DFT results

compound & space group & functional & lowest q = 0 optical phonon frequency ν_opt (minus sign if imaginary) [cm⁻¹] \\
\hline
trigonal TiSn₂S₃Se₃ & No. 156 & PET-OMat-S+D3(BJ) (machine-learned potential) & 22.31 \\